Calculated properties

Task: estimate the LDA result for a thin (010)-oriented layer of IrRhAl$_4$ (ca. 7 Å thick, in the ordered crystal's own setting).
Answer: D(E) averaged from about 0.2 eV below to about 0.2 eV above E$_F$ 0.391 states/eV per atom

Task: estimate the r²SCAN result for a neutral Te-site vacancy (V$_\text{Te}$) (site 1 of 6) in SnGe$_2$Te$_3$ [Cm] (36-atom supercell, elemental reference states).
Answer: energy of formation 1.75 eV

Task: estimate the PET-OMat-S (machine-learned potential) result for TiRh$_6$Au$_2$ [Immm].
Answer: formation enthalpy -0.18 eV per atom

Q: What does PBEsol give for Br incorporated on the N sublattice (Br$_\text{N}$) in zinc-blende gallium nitride [F-43m] (substitution level 1/16)?
A: The substitution energy E$_{sub}$ is 4.95 eV.

Q: What does HSE06 give for LaCo$_2$P$_2$ [P4/nmm] (remark: doubtful: it includes the strain energy of another functional's geometry)?
A: The formation enthalpy is -0.89 eV per atom.

Task: estimate the PBEsol result for ZrNi$_2$Sb [P6$_3$/mmc].
Answer: D(E) averaged from about 0.4 eV below to about 0.4 eV above E$_F$ 0.620 states/eV per atom

Task: estimate the PET-OMAD-S (machine-learned potential) result for a neutral interstitial He atom (He$_\text{i}$) in Pd$_2$SnSe$_3$ [P-3] (36-atom supercell, elemental reference states).
Answer: energy of formation 0.95 eV

Q: What does PET-OMAD-S (machine-learned potential) give for In2PAs [P4/mmm]?
A: The formation enthalpy is -0.03 eV per atom.

Task: estimate the HSEsol result for a (111)-oriented L12 TiRh$_3$ surface (thickness t = 11.0 Å) (remark: doubtful: it includes the strain energy of another functional's geometry).
Answer: specific surface energy 2.57 J m-2

Q: What does r²SCAN give for Au incorporated on the Ni sublattice (Au$_\text{Ni}$) in nickel orthosilicate spinel (substitution level 1/16)?
A: The M$_{tot}$ per cell is 31 Bohr magnetons and the maximum local spin moment is 1.687 Bohr magnetons.

Q: What does rev-vdW-DF2 give for HfTiMoNi [P4mm]?
A: The D(E) averaged from about 0.2 eV below to about 0.2 eV above E$_F$ is 0.875 states/eV per atom and the average band velocity magnitude at E$_F$ is 3.232 10⁵ m/s.

Q: What does SCAN give for Sr$_3$MgO [Pm-3m]?
A: The D(E) averaged from about 0.4 eV below to about 0.4 eV above E$_F$ is 0.672 states/eV per atom.

Q: What does TASK give for a (010)-oriented YWN$_3$ surface [Pmc2$_1$] (thickness t = 5.9 Å)?
A: The ionization energy is 5.29 eV.

Task: estimate the PBEsol result for HfPt$_2$Cu [I4/mmm].
Answer: D(E) averaged from about 0.2 eV below to about 0.2 eV above E$_F$ 0.362 states/eV per atom, average band velocity magnitude at E$_F$ 5.929 10⁵ m/s, polycrystalline shear modulus in the Voigt-Reuss-Hill approximation 87.26 GPa, E$_{VRH}$ 231.6 GPa, C$_{11}$ 284.6 GPa and C$_{12}$ 194.2 GPa

Task: estimate the r²SCAN result for a (100)-oriented Ca$_2$Al$_3$ surface [Fdd2] (thickness t = 5.1 Å).
Answer: E$_{vac}$ − E$_F$ 2.69 eV

Q: What does mBEEF give for a (0001)-oriented MgGa$_2$ surface [P6$_3$/mmc] (thickness t = 3.4 Å)?
A: The D(E) averaged from about 0.2 eV below to about 0.2 eV above E$_F$ is 1.296 states/eV per atom.